Computed values

Calculations on NbVO₄ in Cmmm (-1% [100] uniaxial strain) with PBEsol yield a longest distance from Nb to its first shell of neighbours of 2.006 Å and a mean transverse strain of 0.202 %.

Calculations on MgZnSiO4 in Imma (-1.2% uniaxial strain along [001]) with rigid-ion Morse (force field) yield an energy relative to the unstrained cell of 1.006 meV/atom and a uniaxial stress, positive in tension of -2.850 GPa.

Calculations on AgCuCr2Se4 in Cm (+1% biaxial strain in the (001) plane) with LDA yield a lattice constant a of 13.24 Å, a lattice constant b of 3.684 Å, a lattice constant c of 6.288 Å, a density of 6.496 g/cm³, a mean distance to the nearest neighbour of 2.425 Å and a shortest distance from Se to its first shell of neighbours of 2.361 Å.

With SevenNet-0 (machine-learned potential), we obtain for Pd₆GeSi₂ in P-62m (remark: doubtful: it relaxed to a cell whose proportions differ from the given one's by over 8%) a volume of 15.0 Å³ per atom.

Calculations on Ta₂O₅ (tantalum pentoxide) in Pmm2 with PBE (remark: doubtful: it includes the strain energy of another functional's geometry) yield a formation energy of -2.80 eV per atom. As measured, Ta2O5 (phase not stated) has a formation enthalpy of -489 kcal/mol, or -3.029 eV/atom (298 K).

With PBE, we obtain for TaHfSi₄ in F222 a formation energy of -0.48 eV per atom.

Calculations on Mo₂HfN₃ in C2/m (ordered, space group C2/m, 50% unlike pairs) with r2SCAN yield a volume of 10.6 Å³ per atom.

Calculations on Li₂SrSi₂ in I4/mmm with r2SCAN yield a formation energy of -0.36 eV per atom.

Calculations on BaSrTi₂O₆ (BST50) in P4/mmm (biaxially strained by +2.4% in the (100) plane, cell otherwise fixed) with PBEsol yield a mean distance to the nearest neighbour of 2.151 Å, a shortest distance from Ti to its first shell of neighbours of 1.967 Å and a longest distance from Ti to its first shell of neighbours of 2.054 Å.

With PBE+D3(BJ), we obtain for ZrHfS₄ in P-3m1 (biaxially strained by +3% in the (0001) plane) a strain normal to the (0001) plane of -1.285 %.

With MS2, we obtain for AlGaScN₃ in I4mm (biaxially strained by -3% in the (001) plane, cell otherwise fixed) (remark: doubtful) an electron effective mass of 0.27 electron masses.

Calculations on Zn₅S₂Se₂Te in R3m (biaxially strained by +2.4% in the (10-10) plane) with revPBE yield a calculated smallest direct gap of 0.185 eV.